We ran ωB97M-V/C-PCM//B3LYP-D4 on GeH2(SiH3)-H + OH⁻ (aqueous Ge-H cleavage, SiGe cluster model) (plus 3 explicit H2O, etchant conc. 1 M, proceeding directly with no adduct on a path other than the lowest found) (remark: this method missed its lab check; ωB97M-V's barriers for Ge and SiGe are far above those from measured etch rates) and found that its activation free energy at 25 °C (largest rise from the reactants or any earlier minimum) is 131.8 kJ mol⁻¹.

We ran LC-ωPBE-D3(BJ)/SMD//B3LYP-D4 on Si–C bond cleavage in Si(NH2)3-CH2SiH3 (a cluster model of SiCN) by F⁻ in aqueous solution (3 additional explicit water molecules, 1 M etchant, associative mechanism) (remark: this method missed its lab check) and found that its activation free energy at 25 °C (largest rise from the reactants or any earlier minimum) is 162.6 kJ mol⁻¹ and its log₁₀(k_TST/s⁻¹) per bond (25 °C, [etchant] = 1 M) is -15.7.

When the aqueous B(OH)2-NHSiH3 + HF2⁻ reaction (B–N cleavage, SiBN cluster model) (3 additional explicit water molecules, 1 M etchant, associative mechanism) is calculated with r²SCAN-D4/SMD//B3LYP-D4 (remark: this method missed its lab check), the activation free energy at 25 °C (largest rise from the reactants or any earlier minimum) is 61.7 kJ mol⁻¹ and the log₁₀(k_TST/s⁻¹) per bond (25 °C, [etchant] = 1 M) is 2.0.

When the aqueous cleavage of the Si-H bond of Si(SiH3)(CH3)(OH)-H (a cluster model of silicon with carbon) by F⁻ (3 additional explicit H₂O, etchant at 1 mol L⁻¹, alternative pathway (associative) rather than the lowest found) is calculated with LC-ωPBE-D3(BJ)/SMD//B3LYP-D4 (remark: this method missed its lab check), the activation free energy at 25 °C (largest rise from the reactants or any earlier minimum) is 96.1 kJ mol⁻¹.

When the aqueous cleavage of the Ge-N bond of Ge(OH)3-NHGe(OH)3 (a cluster model of the oxidised surface of a nitride of Ge) by HF (3 further explicit waters, etchant at 1 mol/L, an alternative to the lowest path found, associative path) is calculated with ωB97M-V/SMD//B3LYP-D4 (remark: this method missed its lab check), the activation free energy at 25 °C (largest rise from the reactants or any earlier minimum) is 35.6 kJ mol⁻¹.

We ran ωB97M-V/C-PCM//B3LYP-D4 on the aqueous Si(OH)F2-OSiH3 + NH2O⁻ reaction (Si–O cleavage, SiO2 cluster model) (3 additional explicit water molecules, 1 M etchant, associative mechanism) (remark: this method missed its lab check) and found that its activation free energy at 25 °C (largest rise from the reactants or any earlier minimum) is 77.1 kJ mol⁻¹ and its log₁₀(k_TST/s⁻¹) per bond (25 °C, [etchant] = 1 M) is -0.7.

We ran r²SCAN-D4/SMD//B3LYP-D4 on the HF-assisted H2O2 oxidation of the Si-Si bond of the Si model cluster SiH(SiH3)2-SiH3 in aqueous solution (3 further explicit waters, etchant at 1 mol/L, its parts already together, an alternative to the lowest path found, one-step oxidation) (remark: this method missed its lab check) and found that its activation free energy at 25 °C (largest rise from the reactants or any earlier minimum) is 85.0 kJ mol⁻¹.

When the aqueous cleavage of the Si-H bond of Si(AsH2)(SiH3)(OH)-H (a cluster model of silicon with arsenic) by OH⁻ (3 additional explicit H₂O, etchant at 1 mol L⁻¹, alternative pathway (associative) rather than the lowest found) is calculated with ωB97M-V/SMD//B3LYP-D4 (remark: this method missed its lab check), the activation free energy at 25 °C (largest rise from the reactants or any earlier minimum) is 58.0 kJ mol⁻¹.